Computed values

Compound & Space group & Case & Method & Remark & Result \\
\hline
trigonal Co₂AuSn₂ & #156 & at 3 GPa & r²SCAN+SOC & - & magnetic moment 0.42 Bohr magnetons per atom \\
orthorhombic Mg₂CdSe₂Te & #36 & - & optB86b-vdW & - & volume 29.3 A^3/atom \\
orthorhombic Cd₃STe₂ & #44 & -3% biaxial strain in the (001) plane & HSE06 & without LO-TO splitting & highest optical phonon frequency at Γ 264 cm⁻¹ \\
D0a NbNi₃ & - & +2% uniaxial strain along [010], other dimensions held & PET-OMAD-S (machine-learned potential) & without LO-TO splitting & highest optical phonon frequency at Γ 259 cm⁻¹ \\